DFT results

compound & space group & theory & ΔH$_{f}$ [eV per atom] \\
\hline
Mg3TiRh4 & P4/mmm & DFT-r2SCAN & -0.69 \\
In6SnBi2 & Amm2 & r2SCAN+rVV10 & 0.05 \\